{"compound": "gas-phase dissociation WF5(NHtBu)⁻ → WF5⁻ + NHtBu", "method": "ωB97M-V//ωB97X-D3(BJ)", "remark": "not checked against measurements", "dissociation energy at 0 K [eV]": 3.56}
{"compound": "gas-phase dissociation InMe2(NSi2H6)⁺ → InMe2⁺ + NSi2H6", "method": "ωB97M-V//ωB97X-D3(BJ)", "remark": "not checked against measurements", "dissociation energy at 0 K [eV]": 1.29}
{"compound": "gas-phase dissociation tBuF⁺ → CH3CF(CH2)CH3⁺ (rearranged) + H", "system": "parent molecule: tert-butyl fluoride", "method": "ωB97M-V//ωB97X-D3(BJ)", "remark": "not checked against measurements", "dissociation energy at 0 K [eV]": 0.83}
{"compound": "the gas-phase dissociation RuH2(PF3)4⁺ → RuH(PF3)4 + H⁺", "method": "ωB97M-V//ωB97X-D3(BJ)", "remark": "not checked against measurements", "dissociation energy at 0 K [eV]": 7.69}
{"compound": "the gas-phase dissociation SiF4(py)⁺ (in loosely held pieces) → SiF3(py) + F⁺", "system": "py: pyridine", "method": "ωB97M-V//ωB97X-D3(BJ)", "remark": "not checked against measurements", "dissociation energy at 0 K [eV]": 13.71}
{"compound": "the gas-phase dissociation Ru(allyl)I(CO)⁻ → Ru(allyl)I⁻ + CO", "method": "ωB97M-V//ωB97X-D3(BJ)", "remark": "not checked against measurements; far from the other functionals", "dissociation energy at 0 K [eV]": 1.86}
{"compound": "the gas-phase dissociation SiCl2(NEtMe)⁺ → SiCl2⁺ + NEtMe", "method": "ωB97M-V//ωB97X-D3(BJ)", "remark": "not checked against measurements", "dissociation energy at 0 K [eV]": 5.22}
{"compound": "gas-phase dissociation Sn(nBu)Cl3⁺ → SnCl3 + nBu⁺ (rearranged)", "method": "ωB97M-V//ωB97X-D3(BJ)", "remark": "not checked against measurements", "dissociation energy at 0 K [eV]": 0.06}
{"compound": "gas-phase dissociation GeH2(NMe3)⁺ → GeH(NMe3) + H⁺", "method": "ωB97M-V//ωB97X-D3(BJ)", "remark": "not checked against measurements", "dissociation energy at 0 K [eV]": 9.51}
{"compound": "the gas-phase dissociation Rh(OAc)⁻ → Rh⁻ + OAc", "method": "ωB97M-V//ωB97X-D3(BJ)", "remark": "not checked against measurements; a ground state's spin is unsure; an atom's spin-orbit lowering may be too small", "dissociation energy at 0 K [eV]": 3.65}
{"compound": "neutral loss of SbHBr from rearranged gaseous SbH2Br⁺ yielding H⁺", "method": "ωB97M-V//ωB97X-D3(BJ)", "remark": "not checked against measurements", "dissociation energy at 0 K [eV]": 7.03}
{"compound": "AlCl + Br⁺ dissociation channel of isolated AlClBr⁺", "method": "ωB97M-V//ωB97X-D3(BJ)", "remark": "not checked against measurements", "dissociation energy at 0 K [eV]": 6.21}
{"compound": "gas-phase dissociation In(acac)3⁻ → In(acac)2 + acac⁻", "system": "acac: acetylacetonato", "method": "ωB97M-V//ωB97X-D3(BJ)", "remark": "not checked against measurements", "dissociation energy at 0 K [eV]": 1.32}
{"compound": "gas-phase dissociation SnMe2Br⁻ → SnMe2 + Br⁻", "method": "ωB97M-V//ωB97X-D3(BJ)", "remark": "not checked against measurements", "dissociation energy at 0 K [eV]": 1.53}
{"compound": "gas-phase fragmentation of the Al(GeH3)Cl2⁻ anion to AlCl2⁻ and neutral GeH3", "method": "ωB97M-V//ωB97X-D3(BJ)", "remark": "not checked against measurements", "dissociation energy at 0 K [eV]": 1.72}
{"compound": "the gas-phase dissociation Ti(OMe)⁺ → Ti + OCH3⁺ (rearranged)", "method": "ωB97M-V//ωB97X-D3(BJ)", "remark": "not checked against measurements; a ground state's spin is unsure", "dissociation energy at 0 K [eV]": 4.93}